With DD-PBE0 on HSE06 geometries, we obtain for the Mg–Be complex (MgC–BeC) in cubic diamond (C) (charge 0, spin 1, about C3v symmetry, nucleus: C with 4 C at 1.53 to 1.55 Å, 2.38 Å from the atom with the most spin, mean of 3 alike) a ¹³C isotropic hyperfine parameter a_iso of 11.0 MHz, an anisotropic ¹³C HFC A_aniso (A∥ = A_iso + 2A_aniso) of 2.14 MHz and a site spin magnetisation (Voronoi-cell integration) of 0.030 electrons. Calculations on the Ga–Ga complex (GaSi–GaSi) in 4H-SiC (space group P63mc) (4H polytype, charge -1, spin 1/2, on the hexagonal site of Si and the hexagonal site of Si, about Cs symmetry, nucleus: C with 2 Si at 1.82 to 1.83 Å and 2 Ga at 2.01 to 2.03 Å, with the most spin) with DD-PBE0 on HSE06 geometries yield a ¹³C isotropic hyperfine parameter a_iso of 22.6 MHz, an anisotropic ¹³C HFC A_aniso (A∥ = A_iso + 2A_aniso) of 30.5 MHz and a site spin magnetisation (Voronoi-cell integration) of 0.316 electrons.